r2SCAN with the gap of HSE06, with independent particles predicts that Sc4Ni2Rh2SnTe3 in Cmm2 has an extinction coefficient κ of the film at a wavelength of 365 nm of 2.10 and an index of refraction of the film at 365 nm of 3.40.
r2SCAN gives TlScO3 in R3c a magnetic moment per atom of 0.00 μB/atom.